At the ωB97M-V//ωB97X-D3(BJ) level, gaseous Zr(NMe2)2(OH)2 (name: bis(dimethylamido)dihydroxozirconium) (remark: the ion is at best metastable) shows a Zr 4d share of the extra electron's orbital in the relaxed anion of 60 %, a Zr 5s share of the extra electron's orbital in the relaxed anion of 28 % and a root-mean-square radius of the extra electron's orbital in the relaxed anion of 2.1 Å.

At the ωB97M-V//ωB97X-D3(BJ) level, gaseous Zr(NMe2) (name: (dimethylamido)zirconium) shows a Zr 4d share of the extra electron's orbital in the relaxed anion of 97 % and a root-mean-square radius of the extra electron's orbital in the relaxed anion of 1.5 Å.

At the ωB97M-V//ωB97X-D3(BJ) level, gaseous ZrF2Cl (name: chlorodifluorozirconium) shows a Zr 4d share of the extra electron's orbital in the relaxed anion of 52 %, a Zr 5s share of the extra electron's orbital in the relaxed anion of 45 % and a root-mean-square radius of the extra electron's orbital in the relaxed anion of 2.0 Å.

According to ωB97M-V//ωB97X-D3(BJ), gaseous ZrF4(NH3) (name: amminetetrafluorozirconium) (remark: the ion is at best metastable) has a Zr 4d share of the extra electron's orbital in the relaxed anion of 50 %, a Zr 5s share of the extra electron's orbital in the relaxed anion of 24 %, a F 2p share of the extra electron's orbital in the relaxed anion of 5 %, a share of the extra electron's orbital in the relaxed anion that lies outside the free atoms' occupied shells of 15 % and a root-mean-square radius of the extra electron's orbital in the relaxed anion of 2.4 Å.